DFT results

At the DFT (r2SCAN) level, Al3As4In3P2 (space group P3m1) shows a calculated largest eigenvalue gap in the neighborhood of the Fermi level of 1.059 eV and a calculated highest occupied to lowest unoccupied eigenvalue gap of 1.059 eV.
According to MACE-MPA-0 (machine-learned potential), Nb at the Si position (NbSi) in fluorite-type cobalt disilicide (1 in 16) has an energy of substitution of 1.32 eV.
According to DFT (PBEsol), GaIn8Mg6 (space group R-3) has a calculated bandgap of 0.00 eV.
At the DFT-LDA level, a (100) slab of CaCuMg (space group Pbcm) (5.7 Å film) (remark: doubtful: it includes the strain energy of another functional's geometry) shows a γ_surf of 0.75 J/m2.